Computed values

Boltzmann equation in the hybrid HSE06 predicts that AgHg2AlTe4 (space group No. 121) has a κC/(κP + κC) at 300 K (phonon BTE, HSE06) of 6.35 %, a κ_lat anisotropy (most conductive over least conductive direction) at T = 300 K in HSE06 of 1.13, a phonon thermal conductivity κph at 300 K in the direction of poorest heat conduction, calculated with HSE06 of 1.09 W/(m K), a mean relative phonon linewidth at 300 K (HSE06) of 5.0 % and a direction-averaged lattice thermal conductivity κ_lat at 300 K from the HSE06 phonon BTE of 1.18 W/(m K).